Simulation summary

GaAs(110), with one OH on each top Ga and one H on each top As, band of the rock of CH3 bonded to Si (the highest in wavenumber of 3 such; 3 modes per cell) at the reacting site after the step O-H* + SiMe3(NMe2) → O-SiMe3* + HNMe2, 1.4 nm² cell; DFT-PBEsol (remark: the product may have lower forms); ω_harm (intensity-weighted mean): 828 cm-1
amorphous In-Ga-O with In:Ga = 1:1, Ga atom (with a share of the trapped electrons; neighbours O at 1.90, 1.93 and 1.93 Å; nearest metal Ga at 2.66 Å; 1.64 Å from the defect) at an O vacancy (charge 0; the missing O was bonded to 3 Ga; nearest metals Ga at 1.5 Å, Ga at 1.6 Å, Ga at 2.4 Å, In at 3.4 Å and Ga at 3.4 Å); DFT (r2SCAN) (remark: such values missed their lab check; a learned potential made the glass); ⁷¹Ga quadrupolar coupling constant C_Q: -16.3 MHz; η (EFG): 0.52